rev-vdW-DF2 predicts that SiHI2 adsorbed on Si-terminated MnP-type RhSi(011) (axes b < a < c) (remark: some starts fell apart, so it may be short-lived) has a minimum bond length from adsorbed-species silicon to surface rhodium of 2.30 Å, a minimum bond length from adsorbed-species hydrogen to surface rhodium of 1.91 Å, a minimum bond length from adsorbed-species iodine to surface silicon of 2.79 Å, a longest I–Si bond in the adsorbed species of 2.65 Å and a d_Si–H of the adsorbed species of 1.60 Å. rev-vdW-DF2 gives SiH on the (111) surface of rhodium a minimum bond length from adsorbed-species silicon to surface rhodium of 2.30 Å and a d_Si–H of the adsorbed species of 1.50 Å.